Computed values

| Crystal | Space group | Case | Method | Remark | Result |
|---|---|---|---|---|---|
| CoIrRuNb | Pmmm | (001) biaxial strain, ε = -1.6% | DFT (r2SCAN) | - | density of states within about 0.2 eV of the Fermi level 0.786 states/eV per atom; mean Fermi velocity 4.226 10⁵ m/s; energy relative to the unstrained cell 10.71 meV/atom; mean in-plane stress, positive in tension -7.901 GPa |
| ZrHf$_{3}$N$_{2}$S$_{2}$ | P3m1 | - | DFT-PBEsol | - | density of states within about 0.2 eV of the Fermi level 0.392 states/eV per atom; shear modulus (Hill average) 107.9 GPa; Young's modulus (Hill average) 273.4 GPa; elastic constant C11 304.3 GPa; elastic constant C12 120.2 GPa; elastic constant C13 148.1 GPa |
| TaHf$_{3}$CN$_{3}$ | Pmm2 | - | DFT (r2SCAN) | doubtful: the k-mesh, or the interpolation on it, may be too coarse | density of states within about 0.2 eV of the Fermi level 0.285 states/eV per atom |
| Cu$_{2}$Ti | P6/mmm | - | PBEsol+SOC | - | density of states within about 0.2 eV of the Fermi level 0.732 states/eV per atom |
| Mn$_{4}$ZrHf | F$\bar{4}$3m | uniaxial strain ∥ [110]: -1% | TM | - | density of states within about 0.2 eV of the Fermi level 0.916 states/eV per atom; spin polarisation near the Fermi level 40.38 %; largest spin moment on one atom 1.092 μB |
| ZnPt$_{2}$Sc$_{3}$ | P4/mmm | - | DFT-PBEsol | doubtful | density of states within about 0.2 eV of the Fermi level 0.553 states/eV per atom |
| In$_{4}$NiPd$_{2}$ | R$\bar{3}$m | - | rMS-RPBEl | - | density of states within about 0.2 eV of the Fermi level 0.504 states/eV per atom |
| B2 TiRu | Pm-3m | +4.5% shear strain between [001] and [110] | hybrid DFT (HSE06) | - | density of states within about 0.2 eV of the Fermi level 0.162 states/eV per atom; mean Fermi velocity 8.235 10⁵ m/s; energy relative to the unstrained cell 10.04 meV/atom; shear stress 5.085 GPa |
| CuWNi$_{2}$ | P4/mmm | - | vdW-DF-C09 | - | density of states within about 0.2 eV of the Fermi level 0.560 states/eV per atom; mean Fermi velocity 4.171 10⁵ m/s |
| rutile ruthenium dioxide | - | (001) biaxial strain, ε = -2.25% | DFT (r2SCAN) | - | density of states within about 0.2 eV of the Fermi level 0.473 states/eV per atom; energy relative to the unstrained cell 15.45 meV/atom; mean in-plane stress, positive in tension -11.02 GPa |
| PtIr$_{2}$Ti$_{3}$ | P4/mmm | (001) biaxial strain, ε = -1.2% | DFT (LDA) | - | density of states within about 0.2 eV of the Fermi level 0.986 states/eV per atom; energy relative to the unstrained cell 4.630 meV/atom; mean in-plane stress, positive in tension -4.444 GPa |
| Mo$_{2}$W | Cmme | - | DFT (r2SCAN) | - | density of states within about 0.2 eV of the Fermi level 0.522 states/eV per atom; Drude plasma energy (mean over directions) 7.762 eV; resistivity times mean free path, ρλ (mean over directions) 7.332 10⁻¹⁶ Ω m² |